DFT results

[r2SCAN+rVV10] CuNaTe (I4mm, No. 107): formation energy = -0.57 eV/atom
[r2SCAN] double perovskite TaInSr2O6: formation energy = -2.98 eV/atom
[r2SCAN] Ga6Hg3S11 (P1, No. 1): formation energy = -0.65 eV/atom
[r2SCAN] Zn2CaGe2 (I4/mmm, No. 139): formation energy = -0.37 eV/atom